Calculated properties

Crystal	Case	Theory	Remark	Result
amorphous SiO2 with 4.1 OH per nm²	etch step (*O)2SiF2 + HF(g) → (*O)SiF3 + *OH (HF breaking the Si-O back bond, with a neighbouring group of the surface as the proton's relay; once the site has reacted with 1 HF), at a site where one Si atom starts bonded to F at 1.57, F at 1.58, O at 1.59, O at 1.61 Å, 1.45 nm² cell	RPBE//r2SCAN+rVV10	r2SCAN+rVV10 missed its lab check on barriers; a lower path may exist; one patch of a glass that a learned potential made; one site of one small amorphous model; the surface is metastable, as it has a lower form	barrier height measured from the adsorbed state 2.09 eV; apparent activation barrier relative to the separated reactants 1.81 eV; activation barrier in the reverse direction 1.78 eV
Si(100) (2×1) reconstructed surface with every dimer atom capped by one H	reaction RuCpEt(CO)2 → Ru(C5H5)(CO)2* + Et* (opening one of the surface's Si-Si bonds; RuCpEt(CO)2 = dicarbonyl(cyclopentadienyl)(ethyl)ruthenium), 1.18 nm² cell	rev-vdW-DF2//r2SCAN+rVV10	r2SCAN+rVV10 missed its lab check on barriers	barrier height measured from the adsorbed state 2.04 eV; ΔE$_{TS}$ (vs. separated reactants) 1.56 eV
otherwise hydrogen-covered silicon (001)-(2×1) surface	reaction Si2H6(g) → Si2H5* + H* (dissociative adsorption; Si2H5 goes to the Ge atom and H to the Si atom) at the two atoms of one dimer (bare Si and bare Ge), 2.36 nm² cell	ωB97M-V//r2SCAN+rVV10 with a CCSD(T) cluster correction	r2SCAN+rVV10 missed its lab check on barriers	ΔE‡ (from the adsorbed state) 0.34 eV; relative energy of the transition state (zero = separated reactants) -0.20 eV; ΔE‡_rev 2.23 eV; energetic span δE, max(E$_{j}$ − E$_{i}$) with state j after state i 0.34 eV
non-crystalline Al$_{2}$O$_{3}$ with 7.2 F atoms per square nanometre	ligand transfer F* + Hacac → acac* + HF, which hands acac to a top Al atom (originally bonded to 2 O and 2 F), 1.11 nm² cell	RPBE//r2SCAN+rVV10	r2SCAN+rVV10 missed its lab check on barriers; a higher saddle may lie on the way; one patch of a glass that a learned potential made; the barrier may be largely the molecule's release from another site; the surface is metastable, as it has a lower form	barrier height measured from the adsorbed state 1.39 eV; apparent activation barrier relative to the separated reactants 0.49 eV; reverse barrier from the adsorbed products 0.02 eV